First-principles data

Q: What does PBE give for a nanosheet of CdBr2?
A: The mean distance to the nearest neighbour is 2.819 Å, the height between the outermost atoms is 3.132 Å, the lattice constant a is 4.060 Å and the mean distance from the Br site to its 3 nearest neighbours is 2.819 Å.

Task: estimate the MACE-MPA-0 (machine-learned potential) result for Nb5SiC6 [No. 157].
Answer: lowest optical phonon at the zone centre (negative if imaginary) 125.2 cm⁻¹